Task: estimate the r2SCAN result for an O atom (bonded to 1 In, 1 Ga and 2 Zn; 2.94 Å from the defect) at interstitial H (charge +1; as a hydroxyl; nearest metals In at 2.5 Å, Ga at 2.5 Å, In at 2.6 Å, In at 2.7 Å and Zn at 2.8 Å) in amorphous indium gallium zinc oxide with an atomic ratio of In:Ga:Zn = 3:1:2 (remark: not checked against measurements; a learned potential made the glass; without the cell's charged background, about 0.2 eV higher per unit of positive charge; with the core hole its sign may differ).
Answer: initial-state contribution to the O 1s binding energy shift from the average over O atoms in the defect-free film -0.20 eV and initial-state O 1s core-level shift (CLS) from the same atom's binding energy in the pristine structure -0.01 eV

Q: What does HSE06 give for Hf0.5Zr0.5O2 in the polar orthorhombic Pca2_1 structure with Gd replacing 6.25% and Ti replacing 3.12% of the cations, charge-balanced by vacancies on 1.56% of the O sites (stress-free, one quasi-random Zr15Hf14Gd2TiO63 cell, single domain, axis 1 the long one and 3 along the polarization as counted from fluorite) (remark: not checked against measurements)?
A: The piezoelectric stress coefficient e31 is -3.32 C m⁻², the piezoelectric stress coefficient e32 is -2.20 C m⁻², the piezoelectric stress coefficient e15 is -0.42 C m⁻² and the piezoelectric stress coefficient e24 is 0.53 C m⁻².

Q: What does HSE06 give for Cd_Mg in MgO (charge +1, spin 1/2, about D2h symmetry, nucleus: Cd with 6 O at 2.14 to 2.22 Å, part of the defect, 2.14 Å from the atom with the most spin)?
A: The Voronoi atomic spin population ρ is 0.124 electrons, the Ns↑ − Ns↓ in the atom's PAW sphere is -0.021 electrons, the PAW-sphere p spin population of the atom is -0.024 electrons and the d-orbital spin population in the atom's PAW sphere is 0.160 electrons.

Task: estimate the r2SCAN+rVV10 result for the etch step (*N)2SiF2 + HF(g) + H2O(g) → (*N)SiF3 + *NH + H2O(g) (HF breaking the Si-N back bond, with H2O as the proton's relay; once the site has reacted with 1 HF; the site also has a dative bond to *NH2) on β-Si3N4(0001) with a NH2 coverage of 6.0 nm⁻² and a NH coverage of 6.0 nm⁻² (1.50 nm² cell) (remark: not checked against measurements; a better way to the gas may need less).
Answer: product desorption energy 0.46 eV

Q: What does r2SCAN give for B on Ga's site next to interstitial N in wurtzite GaN (space group P63mc) (charge +1, Cs symmetry, local vibrational mode: the highest of 8, mainly a stretch of N-N)?
A: The harmonic ¹⁴N → ¹⁵N isotope shift for the defect N atom is -25.2 1/cm and the harmonic isotopic shift on substituting ¹⁵N for ¹⁴N at a site 1.27 Å from the defect's N is -23.7 1/cm.

Q: What does rev-vdW-DF2//r2SCAN+rVV10 give for the reaction Zr* + 4 F* + 4 Si(CH3)3(OCH3)(g) → Zr vacancy + Zr(OCH3)4(g) + 4 SiF(CH3)3(g) at a top Zr atom (originally bonded to 6 F) on beta-ZrF4 (-111) (1.80 nm² cell) (remark: r2SCAN+rVV10 missed its lab check on which materials etch)?
A: The overall ΔE per removed atom is 1.83 eV.

Q: What does ωB97X-D3(BJ) give for the reactant complex of the gas-phase reaction MoOCl4 + Si(OH)3(Si(OH)3) → MoO(Si(OH)3)Cl3 + SiCl(OH)3 (singlet; second reactant: a molecular model of an oxygen vacancy, which is an Si-Si bond; surface modeled: silica)?
A: The entropy minus the summed entropies of the isolated reactants, all at 1 bar and 298 K is -176.4 J/(mol K), the Mo–O bond length (additional bond between the reactants) is 2.36 Å, the Mayer bond order of the additional Mo–O bond between the two reactants is 0.22 and the sum of Hirshfeld charges on the atoms of the first reactant is -0.03 e.

Task: estimate the HISS result for the Vac_C–Sc_Si pair in 4H-SiC (on the hexagonal site of C and the quasi-cubic site of Si, net spin 0 μB at charge +1 and 1 μB at charge 0).
Answer: offset ΔQ of the potential energy curve minima for charge states +1 and 0 1.45 amu^½ Å and maximum atomic displacement between charge states +1 and 0 0.13 Å

Task: estimate the r2SCAN+rVV10 result for the band of the symmetric Hf-O stretch of OH bonded to two Hf (mixed with the bend of OH bonded to two Hf; one mode per cell) at the reacting site after the step OH* + MeSO3H → O3SMe* + H2O on hydroxylated monoclinic HfO2(-111), with 2.3 terminal OH and 2.3 bridging OH per nm² (1.3 nm² cell) (remark: not checked against measurements; the product may have lower forms; less sure, as it couples to atoms that were held).
Answer: IR intensity per cell with the field normal to the surface 13 km/mol

Q: What does HSE06 on r2SCAN geometries give for an O atom (bonded to 1 In and 2 Ga; to 2 In and 2 Ga without the defect; 2.35 Å from the defect) at an O vacancy (charge +2; the missing O was bonded to 1 In and 2 Ga; nearest metals In at 1.9 Å, Ga at 2.5 Å, Ga at 2.6 Å, Ga at 3.0 Å and Ga at 3.3 Å) in amorphous indium gallium zinc oxide with an atomic ratio of In:Ga:Zn = 2:3:1 (remark: such values missed their lab check; a learned potential made the glass)?
A: The oxygen-17 quadrupolar coupling C_Q is 5.26 MHz.

Q: What does PBEsol on HSE06 geometries give for Ir_Zr in monoclinic ZrO2 (charge +1, spin 1, about C1 symmetry, nucleus: Zr with 7 O at 2.02 to 2.37 Å, 3.43 Å from the atom with the most spin) (remark: not checked against measurements; the ground state is unsure)?
A: The e²qQ/h (⁹¹Zr) is -32.0 MHz.

Q: What does rev-vdW-DF2 give for an adatom of Sb on free-standing monolayer 1T-ZrS2 (remark: a further charge may be stable)?
A: The q at EF = E_VBM + Eg/2 is 1 e.